compound; case; functional; remark; Φ (with adsorbate) [eV]
bare Pt(111); adsorbed product of the step Hf(NMe2)4 → Hf(NMe2)3* + NMe2*, coverage 0.94 per nm²; r²SCAN on r²SCAN+rVV10 geometries; "the program warned about the relaxation's electronic state; the product may have lower forms"; 3.80
NH-terminated TiN(111) (1 ML of NH on the sites of the next N layer); adsorbed product of the step N-H* + ZnEt2 → N-ZnEt* + C2H6, θ = 1.08 nm⁻²; r²SCAN on r²SCAN+rVV10 geometries; "an idealized termination; the product may have lower forms"; 3.10